DFT results

zinc-blende boron nitride, W incorporated on the B sublattice, neutral, 1 unpaired electron / DFT-PBEsol (remark: from a small supercell, whose images affect the defect strongly; the force constants are rough; sensitive to a small gap between the defect's levels) / minimum principal value of the onsite force-constant tensor Φ<sub>ii</sub> of the tungsten atom 32.5 eV/Å² / middle eigenvalue of the on-site force-constant matrix of W 42.8 eV/Å² / largest eigenvalue of the on-site force-constant matrix of W 47.6 eV/Å²